DFT results

Ti5MoBi2 (I4/mmm) by r²SCAN → average Bader charge of Ti 0.74 e, average Bader charge of Mo -1.33 e, average Bader charge of Bi -1.18 e
Zn16AuLa2 (R3m) by r²SCAN → La 5d partial density of states at the Fermi level per eV per La atom 0.79, La 4f partial density of states at the Fermi level per eV per La atom 0.094, Au 5d partial density of states at the Fermi level per eV per Au atom 0.057, Zn 3d partial density of states at the Fermi level per eV per Zn atom 0.006
Co6Nb3Ta4 (R-3m) by r²SCAN → average Bader charge of Ta 0.68 e, average Bader charge of Nb 0.62 e, average Bader charge of Co -0.77 e
MgNaH3 (Pnma) by r²SCAN → E above hull 0.0 meV atom⁻¹, crystal binding energy relative to isolated atoms 2.26 eV atom⁻¹, theoretical density 1.52 g/cm3
La3Ni2Ir7 (R-3m) by r²SCAN → DOS at the Fermi level 0.91 per eV per atom
BiScSe3 (P21/m) by r2SCAN+rVV10 → K/μ 1.93, longitudinal acoustic velocity 3.28 km s⁻¹, transverse wave speed cT 1.82 km s⁻¹, Debye velocity 2.03 km s⁻¹, TD 200 K, lower limit of lattice thermal conductivity 0.42 W/m·K
IrTmGe (Pnma) by r²SCAN → imaginary dielectric function ε2 (interband only) at 3 eV 13, imaginary dielectric function ε2 (interband only) at 5 eV 9.3
Pt6RhRu2 (C2/m) by r²SCAN → B0 281 GPa
Pd9ScSb2 (P4/mmm), 121Sb Mössbauer spectrum by r²SCAN → Sb isomer shift relative to InSb 0.57 mm/s, Sb quadrupole coupling constant -1.22 mm/s, electric field gradient Vzz at Sb 2.79 ×10²¹ V/m², Sb quadrupolar asymmetry parameter ηQ 0.00
SnPtSrGe2 (I4mm) by r²SCAN → B0 83 GPa
CsTlPdCl4 (Pmmm) by r2SCAN+rVV10 → effective mass of electrons along the crystallographic b axis 0.75 mₑ, electron mass parallel to the c-axis 1.2 mₑ, me* along a 11 mₑ
CaY2BiO6 (R3) by r²SCAN → Y–O nearest-neighbor distance 2.23 Å, Bi–O nearest-neighbor distance 2.27 Å, Ca–O nearest-neighbor distance 2.32 Å
BaAc2PtO5 (P4/mbm) by HSE06 → calculated direct band gap 3.99 eV, calculated band gap in the presence of spin-orbit coupling 3.45 eV, calculated minimum direct band gap with spin-orbit coupling 3.67 eV
Ca2Ag3InGa4 (P-4m2) by r²SCAN (remark: metallic, and in good metals electrons carry most of the heat) → K/μ 3.04, longitudinal acoustic velocity 3.85 km s⁻¹, transverse wave speed cT 1.84 km s⁻¹, Debye velocity 2.07 km s⁻¹, TD 223 K, lower limit of lattice thermal conductivity 0.55 W/m·K
WCu3Te4 (P-43m) by HSE06 → calculated energy gap for one spin direction 1.52 eV
Y8SiTe3S3 (R-3m) by r2SCAN+rVV10 → mean interband ε″ (800–2500 nm) 19
AlCoY (P-62m) by r²SCAN → Y 4d partial density of states at the Fermi level per eV per Y atom 0.54, Co 3d partial density of states at the Fermi level per eV per Co atom 0.71, Al 3p partial density of states at the Fermi level per eV per Al atom 0.44
Al4RuNi3 (P4/mmm) by r²SCAN → imaginary dielectric function ε2 (interband only) at 3 eV 6.3, imaginary dielectric function ε2 (interband only) at 5 eV 8.4
Zr3CoIn (C2/m) by r²SCAN → heat of formation -0.22 eV atom⁻¹
AuNiSr2 (Amm2) by r²SCAN → average Bader volume of Sr 21.9 Å^3, average Bader volume of Ni 30.1 Å^3, average Bader volume of Au 36.8 Å^3
Ag3CuCa2 (Fmmm) by r²SCAN → real part ε1 of the complex permittivity for 633 nm light -8.5, absorptive part ε2 of the complex permittivity for 633 nm light 10
Hg2TlCs2F7 (I4/mmm) by r2SCAN shifted to the HSE06 gap → RI (long-wavelength limit) 1.68, high-frequency dielectric constant ε∞ 2.84, real refractive index (589 nm) 1.71, long-wavelength Δn 0.006, birefringence at 589 nm 0.006, Abbe number 34
In2Zn2O5 (R3m) by HSE06 → calculated direct band gap 2.46 eV, calculated band gap in the presence of spin-orbit coupling 2.44 eV; vs experiment: In2Zn2O5 (phase not stated): band gap = 2.9 eV (3.6e+20 carriers per cm³)
In5Ag13 (Pm) by r²SCAN → Ag 4d PDOS per atom integrated over occupied states 9.8, DOS-weighted average of E − EF over occupied Ag 4d states -5.05 eV, In 5s PDOS per atom integrated over occupied states 1.3, DOS-weighted average of E − EF over occupied In 5s states -6.04 eV, In 5p PDOS per atom integrated over occupied states 2.6, DOS-weighted average of E − EF over occupied In 5p states -3.46 eV